compound	space group	system	theory	ionisation energy [eV]
Pb3CdTe4	R-3m	(11-20) surface, 4.5 Å film	DFT-PBEsol	4.93